Simulation summary

We ran r2SCAN meta-GGA on the Σ3 (22-1)/(001)[1-10] asymmetric tilt grain boundary in fcc Cu (pulled along its normal at 0 K with the lateral lattice held, 42-site bicrystal 2.5 Å across at its narrowest with boundaries 13 Å apart, 450 eV cutoff, strain counted from the clean bicrystal's length, tension positive) (remark: not fully relaxed) and found that its stress along the loading direction at 19.5% strain is 14.7 GPa and its stress along the loading direction at 21% strain is 14.7 GPa. When the (0001) twin boundary in WC-type TaN (pulled along its normal at 0 K with the lateral lattice held, 16-site bicrystal 2.9 Å across at its narrowest with boundaries 11 Å apart, 520 eV cutoff, strain counted from the clean bicrystal's length, tension positive) is calculated with RPBE (remark: not fully relaxed), the stress along the loading direction at 21% strain is 48.4 GPa. We ran RPBE on Cd substituting for Al at the Σ7 (321)[-111] symmetric tilt grain boundary in fcc Al (one Cd atom per 0.30 nm² of boundary, pulled along its normal at 0 K with the lateral lattice held, 52-site bicrystal 4.9 Å across at its narrowest with boundaries 14 Å apart, strain counted from the clean bicrystal's length, tension positive) and found that its stress along the loading direction at 15.75% strain is 6.1 GPa, its stress along the loading direction at 18% strain is 4.6 GPa and its stress along the loading direction at 21% strain is 5.3 GPa. We ran RPBE on substitutional Th solute at the (221)[1-10] Σ9 symmetric tilt grain boundary of fcc Ir (one Th atom per 0.45 nm² of boundary, pulled along its normal at 0 K with the lateral lattice held, 76-site bicrystal 5.4 Å across at its narrowest with boundaries 13 Å apart, strain counted from the clean bicrystal's length, tension positive) (remark: a rearranged structure's, as it has already given way in part) and found that its stress along the loading direction at 9% strain is 14.4 GPa, its stress along the loading direction at 12% strain is 15.3 GPa, its stress along the loading direction at 15% strain is 18.5 GPa, its stress along the loading direction at 15.75% strain is 18.0 GPa and its stress along the loading direction at 16.5% strain is 16.4 GPa. We ran r2SCAN meta-GGA on the Σ5 (210)[001] symmetric tilt grain boundary in L12 Al3Sc (pulled along its normal at 0 K with the lateral lattice held, 56-site bicrystal 4.1 Å across at its narrowest with boundaries 13 Å apart, 450 eV cutoff, strain counted from the clean bicrystal's length, tension positive) and found that its stress along the loading direction at 16.5% strain is 12.9 GPa. When the Σ3 (111)[1-10] symmetric tilt grain boundary in CsCl-type RhAl (pulled along its normal at 0 K with the lateral lattice held, 28-site bicrystal 4.2 Å across at its narrowest with boundaries 12 Å apart, 450 eV cutoff, strain counted from the clean bicrystal's length, tension positive) is calculated with RPBE, the stress along the loading direction at 12% strain is 14.6 GPa. We ran r2SCAN meta-GGA on perfect-crystal RuAl (CsCl structure type) (pulled normal to (111) at 0 K with the lateral lattice held and no shear, in its smallest cell, which allows no slip, tension positive) and found that its stress along the loading direction at 18% strain is 32.2 GPa, its stress along the loading direction at 21% strain is 32.9 GPa, its stress along the loading direction at 24% strain is 33.3 GPa, its stress along the loading direction at 27% strain is 33.2 GPa, its stress along the loading direction at 30% strain is 33.3 GPa and its stress along the loading direction at 30.75% strain is 33.3 GPa.